First-principles data

Task: estimate the LDA on r2SCAN+rVV10 geometries result for a free-standing (010) film of 3 cation layers cut from monoclinic (P21/c) Hf0.5Zr0.5O2 (Hf and Zr in alternate planes, bare) (remark: not checked against measurements; it may have no barrier to the lower form; only metastable).
Answer: surface energy per unit area (mean of both faces) 2.29 J/m^2, relative energy ΔE referenced to monoclinic P21/c bulk 1268.3 meV per cation and absolute vacuum-level difference between the two surfaces 0.38 eV

Task: estimate the r2SCAN+rVV10 result for an unsupported (111) nanosheet comprising 5 cationic layers of m-HfO2 (P21/c) (pristine surfaces, 2D lattice optimized, areas of the initial as-cut cell) (remark: not checked against measurements).
Answer: surface energy per unit area (mean of both faces) 1.67 J/m^2, relative energy ΔE referenced to monoclinic P21/c bulk 505.5 meV per cation and absolute vacuum-level difference between the two surfaces 0.00 eV